{"compound": "C13H13BrO4S", "space_group": "P-1", "method": "r2SCAN+rVV10", "atomic volume [Å^3/atom]": 10.2}
{"compound": "Y₆PdBr₁₀", "space_group": "P-1, triclinic", "method": "r2SCAN+rVV10", "energy offset between the first and second valence bands [eV]": 0.14}
{"compound": "Zn2Ga6Al3", "space_group": "R-3m", "method": "r²SCAN", "minimum Zn–Ga interatomic distance [Å]": 2.69, "minimum Ga–Al interatomic distance [Å]": 2.75}
{"compound": "Ba₂Pd₁₇", "space_group": "R-3m, rhombohedral", "method": "r²SCAN", "minimum Pd–Pd interatomic distance [Å]": 2.65, "minimum Ba–Pd interatomic distance [Å]": 3.26}
{"compound": "HfRhCuIn", "space_group": "F-43m, cubic", "method": "r²SCAN", "theoretical fundamental gap including spin–orbit effects [eV]": 0.00}
{"compound": "NbPtCu", "space_group": "P-6m2, hexagonal", "method": "r²SCAN", "density of states at the Fermi level [per eV per atom]": 0.65}
{"compound": "FeRuSb4", "space_group": "P2/m", "method": "r²SCAN", "average Fe Bader charge [e]": 0.09, "average Ru Bader charge [e]": -0.39, "average Sb Bader charge [e]": 0.08}
{"compound": "C₁₀H₉ClN₂O₄", "space_group": "P2₁, monoclinic", "method": "r2SCAN+rVV10", "number of 2p electrons per carbon atom in filled states": 2.6, "centre of gravity of the occupied C 2p states with respect to the top of the valence band [eV]": -4.98, "number of 1s electrons per hydrogen atom in filled states": 0.7, "centre of gravity of the occupied H 1s states with respect to the top of the valence band [eV]": -5.74, "number of 2p electrons per oxygen atom in filled states": 4.5, "centre of gravity of the occupied O 2p states with respect to the top of the valence band [eV]": -3.44}